First-principles data

Q: What does r²SCAN give for Hf5TaC4 (space group C2/m)?
A: The cell volume per atom is 14.4 Å³/atom.

Task: estimate the r²SCAN+rVV10 result for a (100) slab of HfZr₃O (space group Pm-3m).
Answer: surface energy σ 1.86 J/m2

Task: estimate the r²SCAN+rVV10 result for Rb₂Cu₂ZrS₄ (space group C2/m).
Answer: ρ 4.44 g/cm3, formation energy ΔE_cp relative to the most competing phases -7 meV atom⁻¹ and cohesive energy (E_coh) 4.43 eV per atom

Q: What does r²SCAN give for Cu₈Ga₇RhO₁₆ (space group P1)?
A: The E_form is -1.22 eV per atom.

Task: estimate the r²SCAN+U result for stoiberite (Cu₅V₂O₁₀).
Answer: magnetization M 0.00 Bohr magnetons per atom

Q: What does Slack's formula on r²SCAN+rVV10's elastic constants give for Cd2TeS (space group P-4m2)?
A: The Slack-model lattice thermal conductivity κ_L at 300 K is 1.1 W/(m·K).

Q: What does r²SCAN+rVV10 give for a neutral Te vacancy in Ba2CdTe3 (space group Pnma)?
A: The change in net spin moment caused by a single vacancy is 0.00 μB.

Q: What does r²SCAN give for Ti5MnSb2 (space group I4/mcm)?
A: The cell volume per atom is 17.7 Å³/atom.

Task: estimate the r²SCAN+rVV10 result for InVCl3 (space group P63cm).
Answer: cell volume per atom 24.1 Å³/atom

Q: What does LDA give for Hf₃Te₄ (space group C2/m)?
A: The G-modulus is 43 GPa and the Young's modulus of elasticity is 109 GPa.

Q: What does r²SCAN give for interstitial Ni in GaTi₄N₃ (space group P6₃/mmc)?
A: The binding energy of a single interstitial Ni atom is -0.85 eV, the volume change on inserting one Ni atom is 7.9 Å^3 and the net cell magnetic moment change ΔM for one added Ni atom is 0.00 μB.

Task: estimate the r²SCAN result for a (110) slab of Fe₄CoAl₅ (space group P4/mmm).
Answer: work function Φ 4.60 eV